Simulation summary

Crystal	Case	Functional	Remark	Result
tantalum segregated at the Mo(001)∥TiN(001) coincidence interface	solute at the most compressed of the Mo sites, 0.79 nm² of interface per solute, matching 8:9 surface unit cells, rotated 45°, TiN at -0.7% and -0.7% strain	r²SCAN	not checked against measurements; an idealized interface, with no sites tried inside the TiN	dopant or impurity segregation energy, bulk Mo substitutional site as zero (negative if trapped) 0.43 eV
Mo (bcc) sigma-5 (310)[001] symmetric tilt boundary containing F	solute on the Mo site 1.2 Å away from the interface plane, boundary area of 0.78 nm² per solute atom	r²SCAN	this method missed its lab check; the solute relaxes over 1 Å off that site	dopant or impurity segregation energy, bulk Mo substitutional site as zero (negative if trapped) -1.32 eV
Sn at the Mo/SiO2 coincidence phase boundary, (110) plane of Mo against the O-terminated (0001) plane of α-quartz SiO2	1 solute per 1.19 nm², 17:6 surface unit cell match, twist angle 4.7°, SiO2 strain -0.9% and -4.3%	RPBE	not checked against measurements; an idealized interface, with no sites tried inside the SiO2; the partner has distorted	solute binding energy at the most stable site relative to a substitutional site in bulk Mo, negative if bound -0.55 eV
F at the Mo(110)/Ru(0001) coincidence interface	substituting on the most compressed Mo site, one solute atom per 1.05 nm², matched at 15:16 surface cells, rotated by 24.7°, Ru strained by 3% and 0.9%	r²SCAN	not checked against measurements; an idealized interface, with no sites tried inside the Ru	dopant or impurity segregation energy, bulk Mo substitutional site as zero (negative if trapped) -0.66 eV
Mg at the coincidence interface of Mo(110) with Al-terminated α-Al2O3(0001)	substituting for Mo 0.6 Å from the interface plane, towards the Al2O3, one solute atom per 0.77 nm², matched at 11:4 surface cells, rotated by 7.1°, Al2O3 strained by 2.4% and -3.9%	r²SCAN	not checked against measurements; an idealized interface, with no sites tried inside the Al2O3; the cell's two interfaces act on each other across the thin layer	dopant or impurity segregation energy, bulk Mo substitutional site as zero (negative if trapped) -1.64 eV
titanium at the coincidence-lattice interface of molybdenum (110) with the tantalum-terminated (0001) face of WC-type TaN	1 solute per 1.05 nm², 15:14 surface unit cell match, twist angle 0.4°, TaN strain 1.4% and -0.7%	PBEsol	not checked against measurements; an idealized interface, with no sites tried inside the TaN	solute binding energy at the most stable site relative to a substitutional site in bulk Mo, negative if bound 0.12 eV